Task: estimate the DFT (r2SCAN) result for Cs2PtF6 (P-3m1, #164).
Answer: volume 19 Å³/atom

Q: What does DFT (r2SCAN) give for the (001) surface plane of BaAgBi (P4/nmm, #129)?
A: The work function is 2.2 eV.

Q: What does DFT (r2SCAN) give for ZrSiTe (I4/mmm, #139)?
A: The energy of formation is -0.9 eV/atom.

Q: What does PBEsol give for Ru: the Ru(0001) surface with 1 Cl, 1 O and 2 H added, structure 5d933b?
A: The energy from the start is 0.37 eV.